Calculated properties

Task: estimate the optB88-vdW on rev-vdW-DF2 geometries result for an ordered monolayer of the alcohol C12H26O (R-OH → RO* + ½ H2, R = dodecyl) on pristine Co(0001) (Γ = 3.81 molecules nm⁻², 1/cell) (remark: not checked against measurements; uncertain by about 0.2 μB).
Answer: change in the ferromagnetic slab's spin moment on coating 0.0 μB per molecule

Task: estimate the optB88-vdW on rev-vdW-DF2 geometries result for an ordered monolayer of the thiol C6H6S (R-SH → RS* + ½ H2, R = phenyl) on pristine Ni(111) (Γ = 3.85 molecules nm⁻², 2/cell) (remark: not checked against measurements; uncertain by about 0.2 μB; a ring has leant over, and binds through its carbons).
Answer: change in the ferromagnetic slab's spin moment on coating -0.7 μB per molecule